Computed values

## TiRu₃Al₂, film, in (010) orientation,, ~13 Å slab cut parallel to {110} of the cubic parent structure, with Ge occupying the outermost Al sites
DFT-LDA results
electronic DOS in a window of about ±0.2 eV centered on the Fermi energy: 0.562 states/eV per atom

## Mg5Pt6Al (Immm)
r2SCAN meta-GGA results
electronic DOS in a window of about ±0.4 eV centered on the Fermi energy: 0.206 states/eV per atom

## Mg4In3Ga (P4/mmm)
PET-OMAD-S (machine-learned potential) results
ΔH_f: -0.13 eV per atom

## GaS (R-3m), Cd substituting for Ga, 1 in 14
r²SCAN+D3(BJ) results
substitutional energy: 1.29 eV

## Al4AsSb3 (P3m1), (11-20) surface, 10.6 Å film
HSEsol results
CBM depth below vacuum: 3.78 eV

## lithium hexafluorotitanate (P3̄1m, no. 162), oxygen substitutional on fluorine, 5.56% O doping
HSE06 hybrid DFT results
theoretical HOMO-LUMO energy gap ΔE_HL: 3.569 eV
net spin magnetization integrated over the cell: 1 Bohr magnetons
maximum atom-resolved spin moment: 0.838 Bohr magnetons

## potassium dithiomolybdate(001) surface (C2/c, no. 15), film 12.3 angstroms in thickness
HSE06 hybrid DFT results
theoretical minimum direct energy gap: 3.331 eV

## Sb₄O₇ (P1̄, no. 2)
MACE-MPA-0+D3(BJ) (machine-learned potential) results
ΔH_f: -1.56 eV per atom